DFT results

Crystal, Space group, System, Method, Remark, Result
bare Ta(110), -, 0.92 nm² cell, rev-vdW-DF2//r²SCAN+rVV10, -, Φ 4.93 eV
titanium nitride, Fm-3m, "isolated [110] nanowire with a diameter of 1.84 nm, made, 84 atoms per repeat, as Ti42N42", RPBE on rescaled r²SCAN geometries, this method missed its lab check on elements' work functions, work function Φ 3.95 eV
"Ni2Al3(10-11) (Al termination) with an adlayer of N,N'-dimethylacetamidinate", -, "1.93 nm² cell, Me-amd: N,N'-dimethylacetamidinate", rev-vdW-DF2, -, "WF at 2.1 per nm² 2.22 eV; q_Bader per adsorbate (average, 2.1 nm⁻²) -1.01 e; WF at 2.6 per nm² 2.05 eV; q_Bader per adsorbate (average, 2.6 nm⁻²) -1.01 e; WF at 3.1 per nm² 1.89 eV; q_Bader per adsorbate (average, 3.1 nm⁻²) -1.01 e"
niobium disilicide, P6222, "isolated [10-10] nanowire with a diameter of 0.58 nm, made, 15 atoms per repeat, as Nb5Si10", PBEsol on rescaled r²SCAN geometries, this method missed its lab check on elements' work functions; partly reconstructed from the ideal cut, work function Φ 4.11 eV
Cu3Al, Pmmn, "isolated [010] nanowire with a diameter of 0.49 nm, made, with the a axis shorter than b, 8 atoms per repeat, as Al2Cu6", PBEsol on rescaled r²SCAN geometries, "this method missed its lab check on elements' work functions; run without spin, though it may be magnetic", work function Φ 4.29 eV
"initially bare Rh(100), after adsorbing 20.9 H per nm²", -, 1.15 nm² cell, r²SCAN+rVV10, its electronic state is in doubt; r2SCAN+rVV10's magnetism here may be an artefact; this method missed its lab check on level shifts, Φ 5.50 eV; work function change upon surface modification 0.29 eV
initially bare (100) surface of NbN after N→O exchange of 2.6 per nm², -, 0.78 nm² cell, rev-vdW-DF2//r²SCAN+rVV10, "a rebuilt layer, which a real surface needn't reach", Φ 4.19 eV; work function change upon surface modification 0.63 eV
titanium disilicide, Cmcm, "freestanding 4.28 nm thick membrane with (010) surface orientation, made, 31 atomic layers, both faces Si-terminated and cut 1.99 Å above the next Ti layer", RPBE on rescaled r²SCAN geometries, this method missed its lab check on elements' work functions, work function Φ 5.04 eV